First-principles data

Formula & Symmetry & Method & net spin moment [Bohr magnetons per atom] \\
\hline
NiSn2O5 & Pmn2_1 & r2SCAN+U+rVV10 & 0.00 \\
La2PNSe4 & P2_1 & r2SCAN+rVV10 & 0.00 \\